* α-cristobalite SiO₂(101) surface with 4.9 single silanol groups per nm², band of the bend of OH bonded to Si (mixed with the bend of OH bonded to Ga; the lower in wavenumber of 2 such; 2 modes per cell) at the reacting site before the step Ga-O-H* + HfCl4 → Ga-O-HfCl3* + HCl (earlier: GaMe3 binds at O-H and loses Me as CH4, then H2O replaces the grafted group's Me with OH, releasing CH4 (twice)), 1.6 nm² cell: PBEsol (remark: not checked against measurements; another conformer than in r2SCAN+rVV10) infrared intensity per cell for polarization perpendicular to the surface 30 km/mol